Calculated properties

compound & symmetry & system & functional & work function Φ [eV] & experiment \\
\hline
(101) rutile VO$_{2}$ surface & - & 11.9 Å thick layer & GGA-PBEsol & 4.91 & VO2 (P21/c): work function 4.81 eV \\
Zr5Ru4Ni & P4/mmm & (110) surface, 4.5 Å film & r²SCAN & 3.92 & - \\